{"formula": "wurtzite GaN", "case": "Li(Ga)–Ge(Ga) center, charge +1, spin 1, about C1 symmetry, nucleus: Ga with 4 N at 1.92 to 1.96 Å, 1.94 Å from the atom with the most spin", "xc": "r2SCAN on HSE06 geometries", "quadrupole coupling eQVzz/h of ⁶⁹Ga [MHz]": -12.7, "net spin on the atom (in its Voronoi cell) [electrons]": -0.006}
{"formula": "beta-Ga2O3", "sg": "C2/m, monoclinic", "case": "Re(Ga) center, charge +1, spin 3/2, on the Ga site with 6 O at a mean 2.00 Å, about Cs symmetry, nucleus: Ga with 4 O at 1.82 to 1.85 Å, 3.39 Å from the atom with the most spin, mean of 2 alike", "xc": "DD-PBE0 on HSE06 geometries", "quadrupole coupling eQVzz/h of ⁶⁹Ga [MHz]": -20.8, "net spin on the atom (in its Voronoi cell) [electrons]": 0.005}